Simulation summary

[r2SCAN meta-GGA] ruthenium (space group P63/mmc, hexagonal), suspended (10-10)-oriented film, 1.17 nm in thickness,, 10-layer slab, Ru-terminated on both sides with an as-cut outer interlayer spacing of 0.78 Å, ordered O adlayer on the top surface at 8.7 atoms/nm² (remark: this method missed its lab check on elements' work functions; magnetic here, unlike the bulk, perhaps spuriously): average work function of the top and bottom surfaces = 5.29 eV
[RPBE//r2SCAN+rVV10] O-adsorbed Al(100) (θ = 3.1 O/nm², initially adsorbate-free surface), 1.27 nm² supercell (remark: a rebuilt layer, which a real surface needn't reach; r2SCAN+rVV10 missed its lab check on level shifts): work function Φ = 4.08 eV, work function change relative to the unmodified surface = -0.16 eV